Calculated properties

crystal & symmetry & case & theory & remark & surface energy σ [J/m2] \\
\hline
La2MgTiO6 & P21/c & (11-2) surface & r²SCAN+rVV10 & perhaps lowered by a distortion & 1.43 \\